Relaxed structures from a DFT study of S on As's site at the As core of the Frank partial of vacancy type in GaAs (F-43m)

They can include metastable forms and reference structures, such as a clean host or a free molecule. Learned potentials proposed many of the starting structures, and made any amorphous part.

The defect in the dipole's cell (As307Ga308S, charge -2, net moment 1 μB), relaxed in r2SCAN:
616
Lattice="21.3215 -21.2769 -1.8854 20.0624 21.2769 1.9412 0 0 16.0337" pbc="T T T"
Ga 26.325 -11.053 0.047
As 26.309 -8.586 0.044
Ga 28.549 -7.593 0.022
Ga 14.825 -7.42 0.046
Ga 7.858 -6.667 0.043
As 28.508 -5.184 0.03
As 14.857 -4.995 0.039
Ga 24.013 -4.544 0.047
As 7.9 -4.207 0.029
Ga 30.554 -3.863 0.044
Ga 10.271 -3.688 -0.047
Ga 3.348 -2.969 0.026
As 24.1 -2.107 0.041
Ga 29.536 -1.684 0.036
Ga 26.359 -1.216 0.027
As 3.478 -0.485 0.027
As 19.121 -18.338 0.092
Ga 21.516 -17.58 0.094
As 21.607 -15.117 0.077
Ga 23.976 -14.347 0.07
Ga 16.957 -14.104 0.079
As 23.996 -11.879 0.059
As 17.013 -11.641 0.071
Ga 19.361 -10.953 0.069
Ga 12.434 -10.425 0.072
As 19.39 -8.502 0.063
As 12.456 -7.98 0.076
Ga 21.714 -7.758 0.058
As 33.075 -7.417 0.057
Ga 35.276 -6.239 0.068
As 21.713 -5.311 0.053
Ga 17.196 -4.348 0.052
As 35.282 -3.713 0.061
Ga 37.64 -2.839 0.062
As 17.261 -1.927 0.062
Ga 19.567 -1.177 0.052
Ga 12.682 -0.854 0.055
As 37.711 -0.344 0.054
As 12.734 1.455 0.776
As 9.602 9.988 1.931
Ga 27.532 -14.32 2.041
Ga 29.722 -10.591 2.021
As 29.77 -8.121 2.044
Ga 11.317 -7.001 2.048
As 25.158 -5.314 2.048
As 11.333 -4.541 2.041
Ga 27.412 -4.369 2.036
As 4.489 -3.855 2.029
Ga 6.876 -3.203 2.04
As 27.723 -1.937 2.036
As 13.754 -1.806 2.049
Ga 22.988 -1.248 2.048
Ga 16.096 -1.096 2.042
As 7.103 -0.705 2.014
As 34.068 -0.288 2.046
Ga 4.791 0.303 2
Ga 31.874 1.004 2.032
As 22.978 1.18 2.04
Ga 25.284 1.958 2.032
Ga 18.512 2.099 2.039
As 5.018 2.8 1.99
As 32.157 3.484 2.023
Ga 7.463 3.579 2.012
Ga 34.545 4.036 2.026
As 25.284 4.364 2.022
As 18.478 4.529 2.018
Ga 27.632 4.926 2.019
Ga 20.775 5.303 2.014
As 7.472 6.144 1.961
As 34.659 6.519 2.016
As 27.717 7.357 2.006
Ga 9.707 7.464 1.951
As 14.006 7.682 1.976
As 20.824 7.74 1.995
Ga 30.098 7.858 2.008
Ga 23.139 8.474 1.998
Ga 16.253 8.571 1.99
As 30.123 10.31 1.999
As 23.174 10.916 1.986
As 16.29 11.027 1.969
Ga 11.685 11.368 1.954
Ga 25.515 11.591 1.99
Ga 18.59 11.86 1.975
As 25.553 14.034 1.978
As 18.63 14.321 1.963
Ga 20.967 15.099 1.97
As 21.039 17.56 1.958
As 22.71 -18.406 2.098
Ga 17.952 -17.488 2.096
As 25.163 -15.152 2.071
As 18.078 -15.01 2.083
Ga 20.445 -14.28 2.081
As 20.498 -11.815 2.072
As 27.518 -11.799 2.051
As 13.552 -11.341 2.073
Ga 22.84 -11.051 2.064
Ga 15.907 -10.724 2.075
As 22.857 -8.59 2.059
As 15.929 -8.276 2.073
Ga 25.171 -7.77 2.05
As 8.959 -7.586 2.054
Ga 18.275 -7.628 2.066
Ga 31.893 -6.747 2.059
As 18.295 -5.191 2.066
Ga 20.608 -4.456 2.058
Ga 13.743 -4.188 2.058
As 31.887 -4.235 2.054
Ga 34.055 -2.913 2.057
As 20.682 -2.018 2.057
Ga 38.961 0.461 2.055
As 16.253 1.305 2.053
As 11.327 4.721 2.05
Ga 13.738 5.265 2.05
As 12.699 1.521 3.277
Ga 14.998 2.146 3.947
As 12.448 -7.945 4.048
Ga 28.528 -7.562 4.048
Ga 3.36 -2.958 4.031
Ga 29.534 -1.679 4.025
Ga 19.542 -1.166 4.048
Ga 26.361 -1.221 4.049
Ga 12.652 -0.794 4.003
As 3.512 -0.476 4.006
Ga 1.179 0.398 4
As 30.533 0.514 4.041
Ga 35.365 0.528 4.04
As 26.389 1.16 4.046
Ga 21.841 2.02 4.041
As 8.574 2.618 4.037
As 35.626 3.056 4.034
Ga 11.031 3.327 4.032
Ga 3.796 3.646 3.982
As 28.727 4.123 4.044
As 15.055 4.542 3.985
As 21.881 4.454 4.024
Ga 31.118 4.483 4.039
Ga 24.191 5.193 4.038
Ga 17.334 5.356 4.009
As 10.864 6.867 3.999
As 31.211 6.938 4.019
Ga 33.578 7.479 4.022
As 24.257 7.621 4.002
As 17.414 7.788 3.991
Ga 12.784 8.326 3.978
Ga 26.599 8.27 3.988
Ga 19.709 8.582 4.001
As 26.634 10.701 3.988
As 12.896 10.766 3.967
As 19.736 11.032 3.983
Ga 29.01 11.239 4
Ga 15.121 11.8 3.972
Ga 22.06 11.79 3.988
As 22.11 14.245 3.976
As 15.153 14.278 3.96
Ga 24.462 14.954 3.984
Ga 17.467 15.143 3.965
As 17.507 17.612 3.954
Ga 19.876 18.406 3.96
As 19.978 20.882 3.951
As 19.124 -18.339 4.102
Ga 21.52 -17.583 4.104
As 21.606 -15.119 4.087
Ga 23.973 -14.35 4.078
Ga 16.957 -14.109 4.085
As 23.989 -11.881 4.071
As 17.014 -11.645 4.076
Ga 26.313 -11.051 4.055
Ga 19.363 -10.954 4.075
Ga 12.437 -10.394 4.063
As 26.303 -8.583 4.058
As 19.391 -8.503 4.069
Ga 21.716 -7.76 4.064
Ga 14.815 -7.386 4.087
As 33.069 -7.41 4.073
Ga 7.857 -6.645 4.059
Ga 35.274 -6.238 4.073
As 21.715 -5.312 4.06
As 28.497 -5.162 4.05
As 14.834 -4.955 4.104
Ga 24.017 -4.547 4.054
Ga 17.178 -4.326 4.067
As 7.901 -4.184 4.057
Ga 30.551 -3.856 4.056
As 35.281 -3.712 4.061
Ga 10.261 -3.611 4.096
Ga 37.64 -2.839 4.069
As 24.1 -2.11 4.054
As 17.229 -1.904 4.055
As 37.714 -0.342 4.056
Ga 8.295 0.106 4.056
As 19.542 1.266 4.074
As 10.338 -1.231 4.585
Ga 28.606 1.833 4.8
As 7.395 6.199 5.946
Ga 9.552 7.578 5.851
As 9.541 10.063 5.941
Ga 29.684 -10.561 6.047
As 4.491 -3.843 6.039
Ga 4.729 0.33 6.024
Ga 31.934 0.885 6.042
As 22.931 1.171 6.043
Ga 25.209 1.92 6.037
As 4.978 2.824 5.999
As 32.155 3.422 6.031
Ga 7.402 3.636 6.003
Ga 34.532 4.027 6.036
As 25.319 4.348 6.026
As 18.452 4.545 6.031
Ga 13.856 5.101 6.026
Ga 27.654 5.064 6.024
Ga 20.76 5.293 6.025
As 34.658 6.512 6.028
As 27.704 7.459 6.013
As 13.994 7.556 5.954
As 20.842 7.735 5.999
Ga 30.102 7.882 6.016
Ga 16.238 8.524 5.997
Ga 23.153 8.479 6.005
As 30.132 10.331 6.008
As 23.18 10.919 5.993
As 16.281 10.993 5.975
Ga 11.676 11.375 5.958
Ga 25.524 11.58 5.998
Ga 18.583 11.849 5.984
As 25.559 14.03 5.99
As 18.627 14.313 5.971
Ga 20.968 15.099 5.977
As 21.047 17.562 5.965
As 22.709 -18.406 6.117
Ga 17.951 -17.487 6.103
As 25.151 -15.148 6.095
As 18.078 -15.009 6.092
Ga 20.444 -14.28 6.091
Ga 27.511 -14.31 6.069
As 20.497 -11.815 6.081
As 27.498 -11.792 6.072
As 13.544 -11.321 6.076
Ga 22.837 -11.05 6.075
Ga 15.907 -10.737 6.08
As 22.856 -8.588 6.07
As 15.933 -8.296 6.075
As 29.76 -8.097 6.065
Ga 25.168 -7.768 6.064
As 8.977 -7.576 6.06
Ga 18.274 -7.628 6.072
Ga 11.357 -7.049 6.068
Ga 31.889 -6.732 6.071
As 25.157 -5.312 6.06
As 18.29 -5.192 6.067
As 11.37 -4.622 6.066
Ga 20.603 -4.46 6.062
Ga 27.408 -4.359 6.059
As 31.884 -4.221 6.067
Ga 13.703 -3.975 6.077
Ga 6.865 -3.14 6.056
Ga 34.071 -2.926 6.066
As 20.654 -2.024 6.057
As 27.739 -1.93 6.052
As 13.779 -1.525 6.091
Ga 22.965 -1.257 6.053
Ga 16.135 -1.027 6.057
As 7.001 -0.618 6.064
As 34.129 -0.316 6.054
Ga 38.968 0.459 6.061
As 16.011 1.382 6.071
Ga 18.346 2.119 6.05
As 12.073 3.443 6.266
Ga 28.605 1.837 7.273
As 10.373 -1.187 7.497
As 10.674 6.937 7.877
Ga 12.826 8.218 7.949
As 14.834 -4.95 8.044
As 7.919 -4.173 8.045
Ga 10.275 -3.574 8.023
Ga 3.364 -2.952 8.041
Ga 26.358 -1.214 8.044
As 3.513 -0.468 8.046
Ga 8.382 0.192 8.022
Ga 1.178 0.398 8.029
As 30.531 0.518 8.04
As 26.388 1.166 8.033
As 19.543 1.267 8.025
Ga 21.841 2.022 8.042
As 8.598 2.832 8.031
As 35.627 3.054 8.04
Ga 3.794 3.651 8.004
As 28.726 4.131 8.011
Ga 10.701 4.413 8.047
As 21.885 4.456 8.029
Ga 31.119 4.485 8.019
Ga 24.195 5.195 8.011
As 31.211 6.94 8.019
Ga 33.575 7.493 8.025
As 24.26 7.624 8.014
As 17.449 7.793 7.991
Ga 26.602 8.273 8.034
Ga 19.737 8.59 7.998
As 12.872 10.689 7.955
As 26.637 10.705 8.014
As 19.748 11.039 7.988
Ga 29.011 11.249 8.01
Ga 15.105 11.767 7.969
Ga 22.071 11.798 7.994
As 15.142 14.258 7.964
As 22.116 14.253 7.983
Ga 24.467 14.966 7.987
Ga 17.461 15.134 7.971
As 17.506 17.608 7.961
Ga 19.881 18.406 7.967
As 19.998 20.884 7.956
As 19.119 -18.339 8.111
Ga 21.513 -17.58 8.115
As 21.603 -15.117 8.1
Ga 23.968 -14.345 8.1
Ga 16.96 -14.106 8.095
As 23.984 -11.878 8.086
As 17.016 -11.643 8.086
Ga 19.364 -10.953 8.084
Ga 26.306 -11.048 8.081
Ga 12.433 -10.402 8.086
As 26.3 -8.581 8.074
As 19.391 -8.501 8.075
As 12.446 -7.95 8.089
Ga 21.715 -7.758 8.073
Ga 28.526 -7.563 8.075
Ga 14.812 -7.384 8.062
As 33.072 -7.426 8.069
Ga 7.867 -6.636 8.056
Ga 35.275 -6.247 8.081
As 21.713 -5.311 8.066
As 28.496 -5.162 8.07
Ga 24.014 -4.545 8.064
Ga 17.178 -4.319 8.065
Ga 30.548 -3.852 8.073
As 35.281 -3.718 8.076
Ga 37.64 -2.843 8.077
As 24.098 -2.107 8.054
As 17.223 -1.898 8.069
Ga 29.532 -1.675 8.063
Ga 19.538 -1.166 8.064
Ga 12.643 -0.596 8.138
As 37.713 -0.346 8.067
Ga 35.365 0.527 8.065
As 15.091 4.541 8.074
Ga 17.362 5.363 8.06
Ga 14.938 2.139 8.187
As 12.595 1.765 8.843
Ga 9.5 7.587 9.87
As 9.532 10.056 9.939
Ga 11.685 11.356 9.95
As 4.501 -3.841 10.048
Ga 6.89 -3.172 10.041
As 7.131 -0.658 10.045
Ga 4.798 0.311 10.049
Ga 31.875 1.004 10.049
As 22.975 1.183 10.048
Ga 25.282 1.961 10.046
As 4.991 2.814 10.03
As 32.157 3.485 10.038
Ga 7.407 3.62 10.02
Ga 34.546 4.036 10.041
As 25.282 4.368 10.035
Ga 27.631 4.93 10.035
Ga 20.793 5.307 10.041
As 7.38 6.192 9.985
As 34.66 6.519 10.029
As 27.719 7.361 10.023
As 14.091 7.679 9.954
As 20.84 7.746 10.014
Ga 30.1 7.863 10.025
Ga 23.152 8.482 10.017
Ga 16.333 8.595 9.985
As 30.126 10.317 10.014
As 23.184 10.924 10.002
As 16.305 11.039 9.979
Ga 25.524 11.605 10.006
Ga 18.608 11.872 9.988
As 25.564 14.05 9.994
As 18.638 14.329 9.978
Ga 20.978 15.109 9.985
As 21.051 17.569 9.976
As 22.701 -18.406 10.125
Ga 17.948 -17.489 10.113
As 25.156 -15.151 10.109
As 18.077 -15.013 10.101
Ga 20.443 -14.28 10.104
Ga 27.519 -14.311 10.109
As 20.495 -11.816 10.091
As 27.503 -11.798 10.091
As 13.553 -11.34 10.08
Ga 22.835 -11.05 10.091
Ga 15.907 -10.723 10.084
Ga 29.712 -10.609 10.091
As 22.853 -8.588 10.08
As 15.93 -8.274 10.073
As 29.771 -8.135 10.074
Ga 25.164 -7.767 10.078
As 8.965 -7.58 10.063
Ga 18.276 -7.624 10.076
Ga 11.321 -6.987 10.079
Ga 31.893 -6.754 10.074
As 25.153 -5.312 10.07
As 18.294 -5.186 10.067
As 11.335 -4.522 10.078
Ga 20.607 -4.454 10.068
Ga 27.403 -4.357 10.072
As 31.888 -4.241 10.07
Ga 13.734 -4.125 10.063
Ga 34.056 -2.916 10.072
As 20.678 -2.015 10.058
As 27.718 -1.927 10.063
As 13.73 -1.728 10.068
Ga 22.984 -1.245 10.058
Ga 16.09 -1.077 10.083
As 34.067 -0.289 10.059
Ga 38.959 0.459 10.067
As 16.248 1.321 10.064
Ga 18.51 2.102 10.058
As 18.5 4.532 10.053
Ga 13.971 5.283 10.096
As 11.557 4.781 10.486
As 12.773 1.455 11.381
As 10.853 6.871 11.743
Ga 12.891 8.287 11.938
Ga 3.349 -2.965 12.043
Ga 29.535 -1.682 12.038
As 3.481 -0.481 12.019
Ga 1.156 0.399 12.017
Ga 15.047 2.118 12.005
As 8.601 2.581 12.045
As 35.623 3.054 12.05
Ga 3.785 3.647 12.021
As 21.894 4.455 12.049
As 31.212 6.938 12.034
Ga 33.579 7.48 12.034
As 24.261 7.624 12.023
As 17.427 7.788 12.012
Ga 26.602 8.274 12.007
Ga 19.724 8.585 12.018
As 12.886 10.73 11.96
As 26.638 10.705 12.004
As 19.743 11.036 11.999
Ga 29.015 11.243 12.014
Ga 15.124 11.78 11.983
Ga 22.068 11.796 12.003
As 15.149 14.262 11.972
As 22.117 14.252 11.992
Ga 24.471 14.965 11.999
Ga 17.465 15.135 11.98
As 17.505 17.606 11.97
Ga 19.875 18.403 11.975
As 19.975 20.88 11.961
As 19.118 -18.339 12.121
Ga 21.512 -17.582 12.127
As 21.605 -15.118 12.111
Ga 23.974 -14.349 12.115
Ga 16.955 -14.11 12.1
As 23.988 -11.88 12.097
As 17.012 -11.647 12.087
Ga 26.313 -11.052 12.097
Ga 19.359 -10.954 12.092
Ga 12.442 -10.412 12.075
As 26.303 -8.584 12.082
As 19.389 -8.504 12.081
As 12.459 -7.966 12.055
Ga 21.712 -7.758 12.081
Ga 28.535 -7.576 12.078
Ga 14.823 -7.395 12.087
As 33.075 -7.435 12.072
Ga 7.859 -6.66 12.067
Ga 35.275 -6.246 12.085
As 21.711 -5.311 12.073
As 28.501 -5.172 12.072
As 14.851 -4.964 12.08
Ga 24.011 -4.543 12.072
Ga 17.195 -4.336 12.078
As 7.9 -4.196 12.061
Ga 30.552 -3.86 12.074
As 35.281 -3.718 12.073
Ga 37.639 -2.841 12.084
As 24.096 -2.107 12.066
As 17.256 -1.915 12.063
Ga 19.564 -1.171 12.062
Ga 26.355 -1.214 12.068
Ga 12.686 -0.836 12.112
As 37.71 -0.344 12.069
Ga 8.249 0.076 12.145
As 30.535 0.512 12.058
Ga 35.362 0.526 12.055
As 26.387 1.165 12.062
As 19.558 1.261 12.083
Ga 21.854 2.021 12.056
Ga 11.085 3.05 12.133
As 28.728 4.122 12.058
As 15.101 4.513 12.086
Ga 31.119 4.483 12.054
Ga 24.202 5.196 12.058
Ga 17.382 5.354 12.06
Ga 10.272 -3.686 12.166
As 10.344 -1.274 12.807
Ga 28.607 1.832 12.816
As 9.624 9.883 13.897
Ga 29.774 -10.683 14.046
Ga 4.664 0.321 14.041
As 4.999 2.802 14.018
As 32.153 3.42 14.047
Ga 7.452 3.565 14.032
As 25.326 4.349 14.046
Ga 27.659 5.062 14.042
As 7.434 6.121 13.973
As 34.656 6.51 14.041
Ga 9.686 7.303 13.987
As 27.705 7.457 14.03
As 13.973 7.602 14
As 20.836 7.735 14.025
Ga 30.103 7.879 14.032
Ga 16.239 8.532 14.005
Ga 23.15 8.479 14.025
As 30.133 10.328 14.022
As 23.178 10.918 14.011
As 16.278 10.998 13.994
Ga 11.683 11.339 13.967
Ga 25.524 11.576 14.014
Ga 18.583 11.847 13.999
As 25.558 14.026 14.005
As 18.625 14.312 13.988
Ga 20.965 15.095 13.992
As 21.039 17.558 13.982
As 22.714 -18.407 14.129
Ga 17.946 -17.486 14.121
As 25.184 -15.156 14.11
As 18.073 -15.008 14.109
Ga 20.439 -14.278 14.109
Ga 27.571 -14.344 14.117
As 20.493 -11.813 14.098
As 27.535 -11.823 14.082
As 13.546 -11.332 14.092
Ga 22.833 -11.047 14.096
Ga 15.908 -10.745 14.092
As 22.852 -8.585 14.087
As 15.937 -8.305 14.082
As 29.794 -8.187 14.053
Ga 25.164 -7.764 14.082
As 8.971 -7.594 14.074
Ga 18.278 -7.638 14.087
Ga 11.361 -7.126 14.083
Ga 31.895 -6.765 14.077
As 25.154 -5.308 14.076
As 18.299 -5.203 14.081
As 11.411 -4.706 14.078
Ga 20.609 -4.465 14.079
Ga 27.408 -4.359 14.072
As 31.891 -4.244 14.075
Ga 13.752 -4.073 14.084
As 4.457 -3.875 14.054
Ga 6.829 -3.22 14.061
Ga 34.071 -2.934 14.08
As 20.668 -2.029 14.073
As 27.736 -1.93 14.066
As 13.866 -1.636 14.095
Ga 22.974 -1.257 14.07
Ga 16.207 -1.06 14.084
As 6.902 -0.707 14.055
As 34.129 -0.321 14.069
Ga 38.956 0.458 14.078
Ga 31.934 0.882 14.058
As 22.937 1.17 14.06
As 16.07 1.347 14.095
Ga 25.213 1.922 14.056
Ga 18.396 2.108 14.072
Ga 34.53 4.025 14.052
S 11.744 4.053 14.111
As 18.476 4.535 14.072
Ga 13.879 5.157 14.084
Ga 20.781 5.294 14.053
As 10.34 -1.273 15.35
Ga 28.607 1.833 15.289
Ga 8.239 0.08 15.972
Ga 1.157 0.399 16.044
As 8.599 2.577 16.026
Ga 3.807 3.642 16.025
As 28.728 4.127 16.029
Ga 31.119 4.482 16.036
Ga 24.203 5.193 16.032
As 10.929 6.815 15.977
As 31.211 6.937 16.036
Ga 33.576 7.486 16.041
As 24.256 7.621 16.033
As 17.4 7.783 16.021
Ga 12.793 8.338 16.003
Ga 19.701 8.574 16.019
As 26.632 10.697 16.03
As 12.899 10.772 15.979
As 19.73 11.024 16.007
Ga 29.007 11.233 16.026
Ga 15.123 11.807 15.994
Ga 22.054 11.781 16.012
As 22.099 14.235 16
As 15.153 14.284 15.981
Ga 24.449 14.938 16.004
Ga 17.468 15.146 15.989
As 17.507 17.615 15.978
Ga 19.877 18.408 15.984
As 19.982 20.885 15.972
As 30.532 0.512 16.056
Ga 35.363 0.526 16.083
As 26.39 1.164 16.051
As 19.563 1.255 16.053
Ga 21.857 2.018 16.064
As 35.623 3.054 16.058
As 15.016 4.529 16.121
As 21.896 4.452 16.053
Ga 17.317 5.35 16.062
Ga 26.599 8.267 16.051
Ga 15.024 2.131 16.179
Ga 11.063 3.209 16.216
